{"formula": "gas-phase reaction TiCl(OiPr)3 → TiCl(OiPr)2 + OiPr", "xc": "PBE0-D3(BJ)", "d(Ti-O) to the leaving ligand in the reactant [Å]": 1.771, "total Wiberg-Mayer bond order to the leaving ligand": 1.05, "relaxed bond stiffness (inverse compliance) of the bond being cleaved [N/m]": 384, "total Bader charge of the departing ligand in the reactant complex [e]": -0.53, "vertical electronic dissociation energy (unrelaxed fragments) [kJ mol⁻¹]": 452}
{"formula": "gas-phase reaction TiCl3(OEt) → TiCl3 + OEt", "xc": "PBE0-D3(BJ)", "d(Ti-O) to the leaving ligand in the reactant [Å]": 1.716, "total Wiberg-Mayer bond order to the leaving ligand": 1.23, "relaxed bond stiffness (inverse compliance) of the bond being cleaved [N/m]": 510, "total Bader charge of the departing ligand in the reactant complex [e]": -0.43, "vertical electronic dissociation energy (unrelaxed fragments) [kJ mol⁻¹]": 424}
{"formula": "gas-phase reaction TiCp2(OH)2 → TiCp2(OH) + OH", "xc": "PBE0-D3(BJ)", "d(Ti-O) to the leaving ligand in the reactant [Å]": 1.876, "total Wiberg-Mayer bond order to the leaving ligand": 0.90, "relaxed bond stiffness (inverse compliance) of the bond being cleaved [N/m]": 256, "total Bader charge of the departing ligand in the reactant complex [e]": -0.62, "vertical electronic dissociation energy (unrelaxed fragments) [kJ mol⁻¹]": 384}
{"formula": "gas-phase reaction TiCp2(OtBu)2 → TiCp2(OtBu) + OtBu", "xc": "PBE0-D3(BJ)", "d(Ti-O) to the leaving ligand in the reactant [Å]": 1.829, "total Wiberg-Mayer bond order to the leaving ligand": 0.91, "relaxed bond stiffness (inverse compliance) of the bond being cleaved [N/m]": 238, "total Bader charge of the departing ligand in the reactant complex [e]": -0.59, "vertical electronic dissociation energy (unrelaxed fragments) [kJ mol⁻¹]": 335}
{"formula": "the gas-phase reaction Ti(NMe2)3(OEt) → Ti(NMe2)3 + OEt", "xc": "PBE0-D3(BJ)", "d(Ti-O) to the leaving ligand in the reactant [Å]": 1.810, "total Wiberg-Mayer bond order to the leaving ligand": 0.90, "relaxed bond stiffness (inverse compliance) of the bond being cleaved [N/m]": 307, "total Bader charge of the departing ligand in the reactant complex [e]": -0.63, "vertical electronic dissociation energy (unrelaxed fragments) [kJ mol⁻¹]": 471}
{"formula": "gas-phase reaction Ti(OH)3 → Ti(OH)2 + OH", "xc": "PBE0-D3(BJ)", "d(Ti-O) to the leaving ligand in the reactant [Å]": 1.805, "total Wiberg-Mayer bond order to the leaving ligand": 0.97, "relaxed bond stiffness (inverse compliance) of the bond being cleaved [N/m]": 327, "total Bader charge of the departing ligand in the reactant complex [e]": -0.65, "vertical electronic dissociation energy (unrelaxed fragments) [kJ mol⁻¹]": 517}
{"formula": "gas-phase reaction Ti(OMe)3(OSiMe3) → Ti(OMe)3 + OSiMe3", "xc": "PBE0-D3(BJ)", "d(Ti-O) to the leaving ligand in the reactant [Å]": 1.807, "total Wiberg-Mayer bond order to the leaving ligand": 0.91, "relaxed bond stiffness (inverse compliance) of the bond being cleaved [N/m]": 362, "total Bader charge of the departing ligand in the reactant complex [e]": -0.61, "vertical electronic dissociation energy (unrelaxed fragments) [kJ mol⁻¹]": 511}